Task: estimate the PBEsol result for rhombohedral HoTaC$_2$ (R$\bar{3}$m) (remark: 4f levels left out).
Answer: calculated band gap 0.0 eV